DFT results

Crystal & Symmetry & System & Theory & Seebeck coefficient at 600 K (doping 1e+18 per cm³) [μV/K] & Seebeck coefficient at 600 K (doping 1e+19 per cm³) [μV/K] & Seebeck coefficient at 600 K (doping 1e+20 per cm³) [μV/K] & Seebeck coefficient at 600 K (doping 1e+21 per cm³) [μV/K] \\
\hline
CaAg2S2 & P-3m1, No. 164 & free holes & HSE06 + spin-orbit coupling & 699 & 501 & 306 & 132 \\